Calculated properties

ordered AlP0.75As0.25 in Amm2, orthorhombic, +2% biaxial strain in the (001) plane, other dimensions held
functional: PBE
reciprocal of the direction-averaged inverse hole effective mass: 0.295 mₑ
ΔE vs. the undeformed cell: 9.001 meV/atom
avg. in-plane stress (+ = tension): 3.276 GPa

HfPtS4 (hafnium platinum sulfide) in C2/m, monoclinic
functional: PBE+D3(BJ)
reciprocal of the direction-averaged inverse hole effective mass: 0.942 mₑ

ordered Sn0.5Si0.5O2 in C2, monoclinic, +1.5% uniaxial strain along [010], other dimensions held
functional: PBE
reciprocal of the direction-averaged inverse hole effective mass: 1.918 mₑ
ΔE vs. the undeformed cell: 0.454 meV/atom
uniaxial stress (+ tensile, − compressive): 0.880 GPa

ordered Cd0.5Zn0.5S in P3m1, trigonal, +2.4% biaxial strain in the (10-10) plane
functional: mBJ
reciprocal of the direction-averaged inverse hole effective mass: 0.839 mₑ

ordered Ga0.5Al0.5P0.5Sb0.5 in Pmm2, orthorhombic
functional: r2SCAN
reciprocal of the direction-averaged inverse hole effective mass: 0.189 mₑ

Zr3GeO8 in Amm2, orthorhombic
functional: r2SCAN
remark: doubtful
reciprocal of the direction-averaged inverse hole effective mass: 1.779 mₑ

cubic RbCdF3
functional: PBEsol
remark: doubtful
reciprocal of the direction-averaged inverse hole effective mass: 1.018 mₑ

Mg2CdO3 (magnesium cadmium oxide) in C2/m, monoclinic, -0.75% biaxial strain in the (100) plane
functional: LDA
remark: doubtful
reciprocal of the direction-averaged inverse hole effective mass: 1.221 mₑ

K2WO4 (potassium tungsten oxide) in C2/m, monoclinic, at 9 GPa
functional: PBE
remark: doubtful
reciprocal of the direction-averaged inverse hole effective mass: 5.763 mₑ

LuGaAl2S6 (lutetium gallium aluminum sulfide) in R3, rhombohedral
functional: PBE
reciprocal of the direction-averaged inverse hole effective mass: 0.946 mₑ

AlBAs2 in I212121, orthorhombic, -1% uniaxial strain along [001]
functional: r2SCAN
reciprocal of the direction-averaged inverse hole effective mass: 0.273 mₑ
ΔE vs. the undeformed cell: 0.664 meV/atom
uniaxial stress (+ tensile, − compressive): -1.152 GPa

GeBi2Te4, 2D sheet, -1% uniaxial strain along a shortest lattice vector
functional: PBEsol
reciprocal of the direction-averaged inverse hole effective mass: 0.438 mₑ

ordered Sn0.25Ge0.25Si0.5O2 in Imm2, orthorhombic, +2% biaxial strain in the (010) plane
functional: LDA
reciprocal of the direction-averaged inverse hole effective mass: 1.293 mₑ

CsNa3S2 in C2/m
functional: r2SCAN
remark: doubtful
reciprocal of the direction-averaged inverse hole effective mass: 1.589 mₑ

ZnGaAlO4 in Imma
functional: PBE
remark: doubtful
reciprocal of the direction-averaged inverse hole effective mass: 1.503 mₑ

ordered Zr0.25Ti0.75O2 in Cmmm, orthorhombic, +1.5% shear strain between [100] and [010]
functional: LDA
reciprocal of the direction-averaged inverse hole effective mass: 2.494 mₑ
ΔE vs. the undeformed cell: 0.312 meV/atom
τ: 0.594 GPa

ordered ZnSn0.5Si0.5O3 in R3, rhombohedral, -2.4% biaxial strain in the (0001) plane
functional: PBE
remark: doubtful
reciprocal of the direction-averaged inverse hole effective mass: 1.785 mₑ

GaSc3O6 (gallium scandium oxide) in R3, rhombohedral
functional: r2SCAN
remark: doubtful
reciprocal of the direction-averaged inverse hole effective mass: 1.603 mₑ

Rb12IClBr10 in C2/m, monoclinic, at 4.5 GPa
functional: PBEsol
remark: doubtful
reciprocal of the direction-averaged inverse hole effective mass: 0.979 mₑ

ordered ScIn0.5Ga0.5O3 in R3, rhombohedral, -1% biaxial strain in the (11-20) plane
functional: PBEsol
remark: doubtful
reciprocal of the direction-averaged inverse hole effective mass: 1.877 mₑ

Cs4BiNbBr12 in R-3m
functional: r2SCAN
reciprocal of the direction-averaged inverse hole effective mass: 2.303 mₑ

ordered LiIn0.5Ga0.5O2 in C2/m, monoclinic
functional: r2SCAN
remark: doubtful
reciprocal of the direction-averaged inverse hole effective mass: 1.297 mₑ

ordered MgTe0.25Se0.75 in R3m, rhombohedral, -1% biaxial strain in the (0001) plane
functional: r2SCAN
reciprocal of the direction-averaged inverse hole effective mass: 0.521 mₑ

ordered W0.25Mo0.75STe in Pm, monoclinic, +1.5% biaxial strain in the (001) plane
functional: MS2
reciprocal of the direction-averaged inverse hole effective mass: 1.039 mₑ

Rb2Se3 in Cmc21, -0.75% uniaxial strain along [010]
functional: PBEsol
reciprocal of the direction-averaged inverse hole effective mass: 1.329 mₑ
ΔE vs. the undeformed cell: 0.136 meV/atom
uniaxial stress (+ tensile, − compressive): -0.163 GPa

rhombohedral CsGeI3, +0.5% biaxial strain in the (11-20) plane
functional: PBEsol
reciprocal of the direction-averaged inverse hole effective mass: 0.152 mₑ
ΔE vs. the undeformed cell: 0.167 meV/atom
avg. in-plane stress (+ = tension): 0.127 GPa

LuScAl2O6 (lutetium scandium aluminum oxide) in P4/mmm, tetragonal
functional: PBEsol
reciprocal of the direction-averaged inverse hole effective mass: 0.673 mₑ

ordered Sn0.5Si0.5C in P3m1, trigonal
functional: GLLB-SC
reciprocal of the direction-averaged inverse hole effective mass: 0.451 mₑ

Na2CO3 in C2/m, +3% biaxial strain in the (010) plane, other dimensions held
functional: PBE
remark: doubtful
reciprocal of the direction-averaged inverse hole effective mass: 3.116 mₑ

LuGaO3 (lutetium gallium oxide) in Cm, monoclinic
functional: SCAN
remark: doubtful
reciprocal of the direction-averaged inverse hole effective mass: 5.280 mₑ

In2Ga3AlN6 in P3m1
functional: RPBE
reciprocal of the direction-averaged inverse hole effective mass: 0.509 mₑ

WMo3Te8 in Pmm2, -0.8% biaxial strain in the (010) plane
functional: LDA
remark: doubtful
reciprocal of the direction-averaged inverse hole effective mass: 0.666 mₑ